DFT results

## amorphous In-Ga mixed oxide with a molar In-to-Ga ratio of 1:5, Ga atom (bonded to 4 O; 3.43 Å from the defect) at interstitial H (charge +1; as a hydroxyl; nearest metals Ga at 2.3 Å, Ga at 2.6 Å, Ga at 2.8 Å, Ga at 2.8 Å and Ga at 2.8 Å)
LAK on r²SCAN geometries results
remark: such values missed their lab check; a learned potential made the glass
⁷¹Ga quadrupole coupling C_Q (eQV_zz/h): 12.9 MHz

## elementary step Al(CH3)F* + * → AlF* + CH3* on Al-terminated NiAl(100)
optB88-vdW//rev-vdW-DF2 results
remark: the same calculation in rev-vdW-DF2 missed its lab check
activation barrier relative to the adsorbed reactant: 0.53 eV